monoclinic HfO₂, interstitial hydrogen atom adjacent to a calcium-on-hafnium substitution, charge 0, spin 1/2, about C1 symmetry, nucleus: Hf with 7 O at 2.05 to 2.28 Å, 2.12 Å from the atom with the most spin
functional: r²SCAN on HSE06 geometries
remark: this charge is never the stable one; the isotropic part lacks core polarization
isotropic component of the ¹⁷⁷Hf hyperfine tensor: -16.3 MHz
¹⁷⁷Hf anisotropic hyperfine parameter b (A∥ = a + 2b): -0.56 MHz